Calculated properties

alpha-Al₂O₃, germanium-on-aluminum substitution adjacent to a nitrogen-on-oxygen substitution, charge -1, spin 1/2, about C1 symmetry, nucleus: Al with 6 O at 1.82 to 1.99 Å, 3.59 Å from the atom with the most spin | PBEsol on HSE06 geometries (remark: this charge is never the stable one) | ²⁷Al quadrupolar coupling constant -3.20 MHz | net unpaired spin inside the atomic Voronoi polyhedron 0.003 electrons
wurtzite AlN (P63mc), Ca on Al's site next to Zn on Al's site, charge 0, spin 1, about C1 symmetry, nucleus: Al with 4 N at 1.86 to 1.90 Å, 1.9 Å from the atom with the most spin, the higher in isotropic coupling's size of 2 such | r2SCAN on HSE06 geometries | ²⁷Al quadrupolar coupling constant 5.33 MHz | net unpaired spin inside the atomic Voronoi polyhedron -0.006 electrons
hexagonal BN, aluminum-on-boron substitution adjacent to a carbon-on-boron substitution, at the measured lattice, charge 0, spin 1/2, about C1 symmetry, nucleus: Al with 4 N at 1.75 to 2.09 Å, part of the defect, 2.72 Å from the atom with the most spin | DD-PBE0 on HSE06 geometries | ²⁷Al quadrupolar coupling constant 17.7 MHz | net unpaired spin inside the atomic Voronoi polyhedron 0.023 electrons
HfZrO4 (Pc), Al on Hf's site next to Al on Zr's site, polar orthorhombic phase, Hf and Zr in alternate (001) planes, charge -1, spin 1/2, about C1 symmetry, nucleus: Al with 6 O at 1.85 to 1.99 Å, part of the defect, 1.99 Å from the atom with the most spin | HSE (remark: this charge is never the stable one) | ²⁷Al quadrupolar coupling constant -5.91 MHz | electric field gradient asymmetry parameter 0.77 | net unpaired spin inside the atomic Voronoi polyhedron -0.008 electrons | s contribution to the site's PAW-sphere spin magnetisation -0.003 electrons | p-projected spin magnetization within the atom's PAW sphere -0.004 electrons | d-orbital spin population in the atom's PAW sphere -0.001 electrons